Task: estimate the r²SCAN+DMFT at 600 K with a fixed double counting result for Co20TaHf2B6 in Fm-3m (double counting: fixed, bands: r2scan, kelvin: 600).
Answer: relative change in resistivity for a tenfold reduction in the assumed scattering rate 38 % and electronic contribution to the thermal conductivity of the paramagnetic phase at 600 K (DMFT) 13.0 W/m·K

Q: What does r²SCAN+DMFT at 600 K with a fixed double counting give for Fe7Ti6 in I4/mmm (double counting: fixed, bands: r2scan, kelvin: 600)?
A: The relative change in resistivity for a tenfold reduction in the assumed scattering rate is 53 %.

Q: What does r²SCAN+DMFT at 600 K with a fixed double counting give for Fe6GeSi in P4/mmm?
A: The relative change in resistivity for a tenfold reduction in the assumed scattering rate is 7 %, the DMFT-calculated S²/ρ in the PM phase at 600 K is 1.9 μW/(cm K²) and the electronic contribution to the thermal conductivity of the paramagnetic phase at 600 K (DMFT) is 9.5 W/m·K.

Q: What does r²SCAN+DMFT at 600 K with a fixed double counting give for CrAlGe in Fdd2 (double counting: fixed, bands: r2scan, kelvin: 600)?
A: The relative change in resistivity for a tenfold reduction in the assumed scattering rate is 21 % and the electronic contribution to the thermal conductivity of the paramagnetic phase at 600 K (DMFT) is 4.7 W/m·K.